- C3 Hf1 Nb1 Ti1 (Imm2): r²SCAN lattice constant a 3.173 Å, lattice constant b 4.490 Å, lattice constant c 9.517 Å, density 8.702 g/cm³, mean distance to the nearest neighbour 2.221 Å
- ordered Cd₀.₅Hg₀.₅S₀.₂₅Se₀.₂₅Te₀.₅ (Cmm2): revTPSS (remark: doubtful: it includes the strain energy of another functional's geometry) formation energy -0.26 eV/atom
- Ga2AlNAs2 (P3m1): HSE elastic constant C33 201.3 GPa, elastic constant C44 41.38 GPa, Poisson's ratio (Hill average) 0.321, Vickers hardness (empirical estimate) 5.412 GPa, longitudinal speed of sound in a polycrystal 5.295 km/s, transverse speed of sound in a polycrystal 2.720 km/s
- Al1 As5 Ga4 In1 P1 (Pmm2): r2SCAN+rVV10 calculated band gap 1.11 eV
- Au1 Ba2 Mg1 (Amm2): GGA-PBEsol (remark: without LO-TO splitting) highest zone-center phonon frequency 211 cm-1
- YZn6Sb (P4/mmm): GGA-PBEsol (remark: without LO-TO splitting) highest zone-center phonon frequency 191 cm-1
- Bi1 Cu1 O2 (P6₃/mmc), on the lattice of YCuO2: DD-RSH-CAM calculated band gap 2.04 eV
- Na2 P1 Rb1 (Fm3̄m): HSE formation energy -0.25 eV/atom